Computed values

[r2SCAN] ordered GaSe₀.₅S₀.₅, 2D form (remark: doubtful): conduction band minimum below the vacuum level = 3.77 eV
[r2SCAN] Ga₄P₂AsSb (#160), (112̄0)-oriented surface, film 10.2 angstroms in thickness: conduction band minimum below the vacuum level = 4.17 eV
[HSE06] HfSnS4 (P2/m), sheet, 2 layers: conduction band minimum below the vacuum level = 6.11 eV
[PBE0@PBE] ZrMo₂O₈ (#164), 2D form, 3-layer-thick film: conduction band minimum below the vacuum level = 4.73 eV